DFT results

Task: estimate the hybrid DFT (HSE06) result for Re on Mg's site in MgZn7Se8 [F-43m] (an ordered alloy).
Answer: 300 K emission peak width (FWHM) for capture of a CBM electron by the +2 charge state 0.27 eV

Q: What does DD-RSH-CAM give for Pd_Y in YAG (Y3Al5O12) [Ia-3d]?
A: The 300 K emission peak width (FWHM) for capture of a CBM electron by the 0 charge state is 0.83 eV.

Task: estimate the DD-RSH-CAM result for Cu_Zn in zinc blende ZnS [F-43m] (remark: this method missed its lab check on levels).
Answer: 300 K emission peak width (FWHM) for capture of a CBM electron by the 0 charge state 0.29 eV

Task: estimate the DD-RSH-CAM result for Ru on Al's site in InAl3As4 [P-43m] (an ordered alloy).
Answer: emission FWHM at room temperature for hole capture in charge state -1 0.26 eV

Task: estimate the DD-RSH-CAM result for Sb_Te in CdTe (remark: a lower state may be missing; this method missed its lab check on levels).
Answer: 300 K emission peak width (FWHM) for capture of a CBM electron by the 0 charge state 0.29 eV

Q: What does DD-RSH-CAM give for Cr_Dy in cubic Dy2O3 (8a site, CN = 6 (O), d_avg = 2.28 Å) (remark: this method missed its lab check on levels)?
A: The 300 K emission peak width (FWHM) for capture of a CBM electron by the +1 charge state is 0.76 eV.

Task: estimate the DD-RSH-CAM result for B_Ga in beta-Ga2O3 [C2/m] (Wyckoff letter i, multiplicity 4, bonded to 4 O, mean bond length 1.85 Å).
Answer: 300 K emission peak width (FWHM) for capture of a CBM electron by the +1 charge state 0.78 eV

Task: estimate the hybrid DFT (HSE06) result for Sn on As's site in zinc-blende GaAs [F-43m] (remark: a charge may not be stable; not checked against measurements).
Answer: 300 K emission peak width (FWHM) for capture of a CBM electron by the 0 charge state 0.28 eV

Q: What does hybrid DFT (HSE06) give for K on B's site in BN [F-43m] (remark: not converged with the cell's size)?
A: The 300 K emission peak width (FWHM) for capture of a CBM electron by the -1 charge state is 0.71 eV.

Q: What does DD-RSH-CAM give for Au on Al's site in Al4Sb3As [P-43m] (an ordered alloy)?
A: The emission FWHM at room temperature for hole capture in charge state -2 is 0.19 eV.